First-principles data

Q: What does PBE give for a neutral niobium vacancy defect (3-fold site) in NaLiNb₂O₆ (space group R3) (simulation box of 40 atoms) (remark: doubtful)?
A: The net μ_spin per cell is 3 μB.

Task: estimate the PBE+D3(BJ) result for a chlorine substitutional on sulfur in antimony sulfoiodide (space group Pnma) (substituted fraction x = 1/8) (remark: doubtful: the moment doesn't fit the electron count, so bands are partly filled on this k-mesh).
Answer: net μ_spin per cell 0.655 μB and largest local spin magnetic moment μ_spin 0.162 μB

Q: What does WC give for a carbon substitutional on nitrogen (site 4 of 4) in GeSi₂N₄ (space group R3m) (substituted fraction x = 1/16) (remark: doubtful)?
A: The net μ_spin per cell is 0.375 μB and the largest local spin magnetic moment μ_spin is 0.198 μB.

Task: estimate the PBE result for an antimony substitutional on titanium (site 1 of 2) in BaSr₂Ti₃O₉ (space group P3̄m1) (substituted fraction x = 1/9) (remark: doubtful: the moment doesn't fit the electron count, so bands are partly filled on this k-mesh).
Answer: net μ_spin per cell 0.778 μB and largest local spin magnetic moment μ_spin 0.085 μB